First-principles data

Task: estimate the rev-vdW-DF2 result for IrCl(CO)₃* + AlH₃* → Ir(CO)₃* + AlH₃Cl* on IrAl(110) (Al/Ir termination) (remark: this method puts whole depositions too far uphill; a bond is so stretched that an adsorbate may be little more than its pieces).
Answer: ΔEr (each adsorbed species calculated separately) -1.01 eV

Q: What does PBEsol on r2SCAN geometries give for arsenic on a selenium site at a coherent twin boundary (CTB) on (111) in ZnSe (No. 216) (rotation-type twin, total supercell charge -1) (remark: not checked against measurements)?
A: The dopant segregation energy at the site closest to the fault plane, taken from the side of the polar fault with the lower dopant energy, negative values meaning segregation is favored is 0.018 eV and the dopant segregation energy at the most favorable site near the fault, taken from the side of the polar fault with the lower dopant energy, negative values meaning segregation is favored is 0.006 eV.

Q: What does DD-r2SCAN give for Si on N's site next to a vacancy of N in β-Si3N4 (P63/m) (on the N site with 3 Si neighbours at a mean 1.74 Å and the N site with 3 Si neighbours at a mean 1.74 Å, net spin 0 μB at charge 0 and 1 μB at charge -1, in a metastable form at charge 0) (remark: one charge is never the lowest (negative U))?
A: The acceptor ionization energy (0/−) is 3.40 eV and the (0/−) thermodynamic transition level below the conduction band edge is 3.55 eV.

Q: What does r2SCAN + T-matrix and Boltzmann transport give for an interstitial magnesium atom (Mgᵢ) in Ge-I (charge state +2, free-carrier scattering neglected) (remark: this method missed its lab check on dopants that give free carriers)?
A: The 300 K lattice thermal conductivity at a defect density of 1E17 cm-3 is 60.4 W/m·K, the lattice thermal conductivity at room temperature for a defect concentration of 1 × 10¹⁸ cm⁻³ is 60.2 W/m·K, the lattice heat conductivity for 1 × 10¹⁹ defects per cubic centimeter at room temperature is 58.3 W/m·K, the κL at room temperature with 1 × 10²⁰ defects/cm³ is 48.5 W/m·K and the phonon thermal conductivity at room temperature and a defect density of 1 × 10²¹ cm⁻³ is 30.4 W/m·K.

Q: What does r2SCAN meta-GGA give for N substituting for O at the I2 intrinsic stacking fault on (0001) in ZnO (No. 186) (net charge -1 e) (remark: not checked against measurements)?
A: The dopant segregation energy at the site closest to the fault plane, taken from the side of the polar fault with the lower dopant energy, negative values meaning segregation is favored is 0.052 eV and the dopant segregation energy at the most favorable site near the fault, taken from the side of the polar fault with the lower dopant energy, negative values meaning segregation is favored is -0.011 eV.

Task: estimate the HSE06 ΔSCF on r2SCAN+rVV10 geometries result for a C atom (in C3H7AlO; bonded to H, O and 2 C) of the adsorbed product of the step O-AlMe(OiPr)* + H → O-Al(OiPr)* + CH4 (earlier: AlMe2(OiPr) monomer binds at O-H and loses Me as CH4) on α-cristobalite SiO2(101) with 4.9 single silanols per nm² (coverage 0.61 per nm²) (remark: not checked against measurements; the product may have lower forms).
Answer: C 1s core-level shift (CLS) referenced to the C atom with H, O and 2 C neighbors in gas-phase Al(CH3)2(OiPr) -0.13 eV

Q: What does rev-vdW-DF2 give for the reaction SiOCH(CH2N(CH3)2)(CH3)* → dmap* + Si* on Si-terminated NiSi2(111) (dmap: 1-dimethylamino-2-propoxide) (remark: this method missed its lab check; no saddle was found on the path)?
A: The Ea along the proposed path (from the adsorbed reactant) is 0.11 eV.

Q: What does transition-state theory on optB88-vdW//r2SCAN+rVV10 give for MoCl5 adsorbed on a full inhibitor layer of acetylacetone (enol) (bound by Hacac → C5H7O2* + H*; 2.6 per nm²), less one molecule per cell, on bare TiSi₂(001) in the C54 phase (supercell area of 1.57 nm²) (remark: not checked against measurements; the slab has a lower form; with estimated vibrations)?
A: The Ea(molecular desorption, 400 °C) in the Arrhenius rate law is 5.36 eV, the log10(k_des/s⁻¹) for molecular desorption at 250 °C is -32.3, the log10(k_des/s⁻¹) for molecular desorption at 400 °C is -20.7 and the log10(k_des/s⁻¹) for molecular desorption at 550 °C is -13.5.

Q: What does r2SCAN+rVV10 give for a Si dangling bond (backed by two N and one O) near the interface of Si2N2O on Si(001) (3.4 Å into the amorphous Si2N2O from interface 2, total charge 0, reaction: Si-H + HF → Si-F + H2) (remark: one path at one site in one model; not checked against measurements)?
A: The relative energy of the transition structure (zero: neutral passivated defect alone + gaseous HF) is 1.28 eV, the energy of the final state with respect to the neutral passivated site alone and a free HF molecule is -0.91 eV and the reaction energy referenced to isolated reactants, with the products fully separated is -1.06 eV.

Q: What does HSE06 ΔSCF on r2SCAN+rVV10 geometries give for a surface Hf atom (bonded to 5 O, and to 2 O of the adsorbate; 0.9 Å below the adsorbate-free surface's top heavy atom; one of 2 alike) beside reacted O3 (split into O2 (on Hf) and O (on Hf and O)) on bare monoclinic-phase HfO₂ (001) substrate (surface concentration Γ = 0.95 nm⁻²) (remark: its lab check passed, but had no case like this; the surface is metastable, as it has a lower form; other products may be lower; less sure for a transition metal in a compound)?
A: The ΔEB(Hf 4f7/2) relative to the substrate line is 0.07 eV.

Task: estimate the HSE06 on r2SCAN geometries result for a Zn atom (neighbours O at 1.89, 1.92 and 1.97 Å; nearest metal Ga at 2.91 Å; 2.0 Å from the defect) at an O vacancy holding one H (charge 0; as H on metal; the missing O was bonded to 2 Ga and 1 Zn; nearest metals Ga at 1.8 Å, Zn at 2.0 Å, Ga at 2.2 Å, Ga at 2.6 Å and Ga at 2.8 Å) in amorphous gallium zinc oxide with an atomic Ga:Zn ratio of 5:1 (remark: a learned potential made the glass; this form is never the stable one in HSE06).
Answer: site-projected s spin magnetisation (PAW sphere) 0.031 electrons, np↑ − np↓ within the atomic PAW sphere 0.035 electrons and atomic d spin population ρd within the PAW radius 0.008 electrons

Q: What does PBEsol on r2SCAN+rVV10 geometries give for anatase TiO2 with 2 In for Ti and 2 interstitial Li in 8 formula units (lowest arrangement found, stress-free, space group P1, the ideal anatase cell's axes a ≤ b) (remark: not checked against measurements)?
A: The mean Born effective charge Z*aa of O is -2.75 e, the ⟨Z*bb⟩ of O is -2.65 e, the mean cc component of the Born effective charge tensor of O is -2.51 e, the mean Born effective charge Z*aa of Li is 0.95 e, the ⟨Z*bb⟩ of Li is 0.97 e and the mean cc component of the Born effective charge tensor of Li is 0.95 e.

Task: estimate the r2SCAN meta-GGA result for wurtzite GaN with 50% Er on the cation sublattice (zero stress, single Ga₂₄Er₂₄N₄₈ SQS, monodomain state) (remark: not checked against measurements).
Answer: elastic constant C11 199 GPa, elastic constant C12 121 GPa, elastic constant C13 115 GPa, elastic constant C33 166 GPa and elastic constant C44 67 GPa

Task: estimate the a collision-limit estimate on r2SCAN-D4//PBE0-D3(BJ) result for the gas-phase reaction Ti(MeCp)I3 → Ti(MeCp)I2 + I (remark: not checked against measurements).
Answer: log10 k∞ (s⁻¹), upper bound, 200 °C -8.0, log10 k∞ (s⁻¹), upper bound, 300 °C -3.5 and log10 k∞ (s⁻¹), upper bound, 400 °C -0.4

Q: What does r2SCAN+rVV10 give for Si(100) 2×1 with both atoms of every dimer bearing one H, and I in place of 3.4 H per nm² (cell area 1.18 nm²)?
A: The q_Si from Bader analysis before modification, averaged over surface Si that will bond to 1 added I is 0.68 e, the ⟨q_Bader⟩ after modification, surface Si coordinated by 1 added I is 0.39 e, the average backbond length to Si before the modification for surface Si bound to 1 of the added I (intact backbonds only) is 2.373 Å and the average backbond length to Si after the modification for surface Si bound to 1 of the added I (intact backbonds only) is 2.373 Å.

Q: What does HSE06 hybrid DFT give for a carbon–silicon defect pair (C(O)–Si(Ga)) in beta-Ga₂O₃ (No. 12) (most stable geometry for each charge state) (remark: not checked against measurements)?
A: The relaxation volume for q = -1, EF at the VBM is 3.7 Å3, the relaxation volume for q = -1, EF at the CBM is -3.7 Å3, the strain derivative of the defect formation energy, dE_f/dε, for biaxial tension in the (001) plane, q = -1, EF at the VBM is -77 meV/% and the formation energy change per unit tensile strain under [100] uniaxial stress, q = -1, EF at the valence band maximum is -60 meV/%.

Q: What does r2SCAN+rVV10 give for NiAl (110) surface, bare before adsorption, with 8.7 × 10¹⁴ N atoms/cm² adsorbed (cell area 0.92 nm²) (remark: a rebuilt layer, which a real surface needn't reach; r2SCAN+rVV10's magnetism here may be an artefact; this coverage is unstable against its neighbours, or a lower structure was missed)?
A: The mean Bader charge (added N bonded to 2 Al and 2 Ni, with at least one of those over 0.6 Å above it) is -1.88 e, the mean N-Ni bond length (added N bonded to 2 Al and 2 Ni, with at least one of those over 0.6 Å above it) is 1.954 Å and the mean N-Al bond length (added N bonded to 2 Al and 2 Ni, with at least one of those over 0.6 Å above it) is 1.854 Å.

Task: estimate the LAK on r2SCAN geometries result for SiGe (F-43m) with Tl on 3.12% of the Ge sites (7.3×10²⁰ cm⁻³) (ordered alloy, periodic array of neutral dopants, at the undoped r2SCAN lattice, no spin-orbit coupling) (remark: not checked against measurements).
Answer: rigid-band Fermi energy measured downward from the valence band edge of the dopant-free host at matched hole density 0.289 eV and D(EF) for rigid bands of the pure host at matched hole density 4.1e+21 per eV per cm³

Task: estimate the r2SCAN meta-GGA result for Zn at the grain boundary of a Σ3 (112)[11̄0] symmetric tilt bicrystal of fcc Cu (on Cu sites, solute coverage 3.19 atoms/nm²).
Answer: nearest-neighbour Zn–Cu spacing (minimum) 2.52 Å, net Bader charge of the Zn solute atom 0.26 e and grain boundary expansion relative to the clean boundary, measured along the boundary normal 0.05 Å

Q: What does HSE06-D3(BJ)//r2SCAN+rVV10 give for the reaction H* + H* → H2(g) (recombinative desorption) at an atom of a step's edge and a top atom bonded to it (Si-H and C-H) on H-covered 4H-SiC(000-1) with bilayer steps (2.62 nm² cell) (remark: r2SCAN+rVV10 missed its lab check on barriers)?
A: The forward reaction barrier, Ea,fwd is 3.45 eV and the reverse barrier from the adsorbed products is 0.53 eV.

Task: estimate the transition-state theory on optB88-vdW//r2SCAN+rVV10 result for acetylacetone (enol) adsorbed on bare Co(0001) (0.84 nm² cell) (remark: not checked against measurements).
Answer: Ea(molecular desorption, 250 °C) in the Arrhenius rate law 0.96 eV, log10(k_des/s⁻¹) for molecular desorption at 150 °C 7.6, log10(k_des/s⁻¹) for molecular desorption at 250 °C 9.8, log10(k_des/s⁻¹) for molecular desorption at 350 °C 11.2 and log10(k_des/s⁻¹) for molecular desorption at 450 °C 12.2

Task: estimate the HSE06 on r2SCAN geometries result for Si (Fd-3m) with N on 1.56% of the Si sites (7.7×10²⁰ cm⁻³) (periodic array of neutral dopants, at the undoped r2SCAN lattice, site symmetry 3m, no spin-orbit coupling) (remark: not checked against measurements; another form is close in energy, and other methods may prefer it).
Answer: doping-induced shift of the lowest level of the split valence band edge (majority spin) -0.068 eV, spectral weight of the lowest component of the split valence band maximum in the majority-spin channel 61 %, ΔE on doping, 2nd-lowest split VBM level (majority spin) 0.102 eV and spectral weight of the next-to-lowest majority-spin level formed by the splitting of the top of the valence band 28 %

Q: What does ωB97M-V//ωB97X-D3(BJ) give for the gas-phase oxidative addition Rh(C2H4)(acac) + H2O → RhH(C2H4)(acac)(OH) (acac: acetylacetonate) (remark: this method missed its lab check on transition metals' reaction enthalpies; a species has a lower, rearranged form)?
A: The ΔH of reaction at 298 K is -24.8 kJ/mol, the Gibbs free energy of reaction at 100 °C and 1 bar is 31.9 kJ/mol, the Gibbs free energy of reaction at 200 °C and 1 bar is 47.2 kJ/mol, the Gibbs free energy of reaction at 300 °C and 1 bar is 62.3 kJ/mol and the Gibbs free energy of reaction at 400 °C and 1 bar is 77.3 kJ/mol.

Task: estimate the ωB97M-V//ωB97X-D3(BJ) result for the gas-phase dissociation Ti(NMe2)2(OH) → Ti(NMe2)2 + OH (remark: not checked against measurements).
Answer: bond strength (BDE, 0 K) 5.28 eV

Task: estimate the HSE06 + transition-state theory with a kT/h prefactor result for a Ga dangling bond with two As and one O back-bond near the Al₂O₃/Ga-terminated GaAs(001) interface (0.5 Å into the GaAs from interface 2, the lower cation-terminated (001) face of GaAs against Al2O3, total charge +1, reaction: Ga-H + H in a bond of the channel → bare Ga + H2) (remark: one path at one site in one model; the bonds that change differ from those named; the reactants have a lower arrangement; not checked against measurements).
Answer: order of magnitude, log10(k/s⁻¹), of the forward rate with zero-point vibrational energy correction at 125 °C 4.6 and order of magnitude, log10(k/s⁻¹), of the forward rate with zero-point vibrational energy correction at 400 °C 8.2

Task: estimate the rev-vdW-DF2 result for SiH₂Cl* → SiHCl* + H* on Mo(321) (remark: not checked against measurements).
Answer: ΔEr (each adsorbed species calculated separately) -0.40 eV

Task: estimate the ωB97X-D3(BJ) result for gaseous RhCp(CNMe) (name: (cyclopentadienyl)(methyl isocyanide)rhodium) (remark: a ground state's spin is unsure).
Answer: E_ZPE 3.579 eV

Task: estimate the PBE0-D3(BJ) result for the gas-phase reaction ZrCl3(NHiPr) → ZrCl3 + NHiPr.
Answer: R(Zr-N_LG) in the reactant, LG = leaving group 1.972 Å, total Wiberg-Mayer bond index to the leaving ligand 1.18, compliance-based force constant of the bond that breaks 358 N/m, Q_Bader(L), L = leaving ligand, reactant geometry -0.46 e and electronic dissociation energy with fragments kept at their geometries in the reactant 427 kJ/mol

Q: What does r2SCAN-D4//ωB97X-D3(BJ) give for gaseous Mo(O2CH) (name: (formato)molybdenum) (remark: not checked against measurements)?
A: The ionisation energy (vertical) is 7.67 eV, the adiabatic ionization energy is 6.85 eV and the vertical first electron affinity is 0.79 eV.

Q: What does r2SCAN on r2SCAN+rVV10 geometries give for a surface Zr atom (bonded to 6 O, and to O of the adsorbate; 1.3 Å below the adsorbate-free surface's top heavy atom; one of 2 alike) beside reacted HCOOH (split into CHO2 (on Zr) and H (on O)) on bare monoclinic-phase ZrO₂ (1̄11) substrate (surface concentration Γ = 0.75 nm⁻²) (remark: other products may be lower)?
A: The net Bader charge of the zirconium atom in the ground state is 2.66 e, the Zr Bader charge (core-hole state, incl. hole charge) is 2.71 e and the range (max − min) of Zr 3d5/2 shifts over like atoms in the initial-state approximation is 0.15 eV.

Q: What does r2SCAN+rVV10 give for a Zr atom (in C4H12N2Zr; bonded to 2 N, and to 3 O of the surface) of the adsorbed product of the step O-H* + O-Zr(NMe2)3* → (O)2Zr(NMe2)2* + HNMe2 (earlier: Zr(NMe2)4 binds at O-H and loses NMe2 as HNMe2) on hydroxylated alpha-phase Al₂O₃ (0001) with 15.3 × 10¹⁴ bridging OH groups per cm² (surface concentration Γ = 0.73 nm⁻²) (remark: the product may have lower forms)?
A: The smallest bonded Zr–N distance is 2.12 Å, the d_max(Zr–N) is 2.13 Å, the smallest r(Zr–O) to a substrate atom is 1.94 Å, the d_max(Zr–O) to the surface is 2.34 Å and the height above the topmost non-hydrogen atom of the adsorbate-free surface is 1.2 Å.

Q: What does LAK on r2SCAN geometries give for an In atom (with a share of the trapped electrons; neighbours O at 2.11, 2.20, 2.23, 2.37 and 2.41 Å; nearest metal Ga at 2.87 Å; 1.83 Å from the defect) at an O vacancy (charge 0; the missing O was bonded to 1 In, 1 Ga and 1 Zn; nearest metals Ga at 1.4 Å, In at 1.8 Å, Zn at 2.0 Å, In at 3.6 Å and In at 3.8 Å) in In-Ga-Zn oxide (amorphous, 2:1:1 metal atomic ratio) (remark: such values missed their lab check, which had only other elements; a learned potential made the glass; the sign means little, as η is near 1)?
A: The ¹¹⁵In C_Q is 143 MHz and the EFG tensor asymmetry is 0.88.